Within BEEF-vdW on rescaled rev-vdW-DF2 geometries, H at a subsurface interstitial site of the Al-terminated γ-phase TiAl(110) surface (indices of the four-atom cell, the most weakly bound atom of an adsorbed layer of 10.2 H atoms/nm² (7 per cell), with the others left on the surface, most stable site 2.15 to 5 Å deep) (remark: the same calculation in rev-vdW-DF2 missed its lab check on pure metals) is found to have an energy relative to the adsorbed state H* of 0.35 eV.

H occupying an interstitial site under the Si-terminated (021) face of C49-TiSi2 (axes a < c < b, the most weakly bound atom of an adsorbed layer of 9.8 H atoms/nm² (8 per cell), with the others left on the surface, most stable site 2.37 to 4.73 Å deep) was studied in r²SCAN+rVV10 on rescaled rev-vdW-DF2 geometries (remark: the same calculation in rev-vdW-DF2 missed its lab check on pure metals; the real surface would probably be partly covered by its own adatoms; metastable, as a structure with another adatom moved lies lower), where its energy relative to the adsorbed state H* equals 1.22 eV.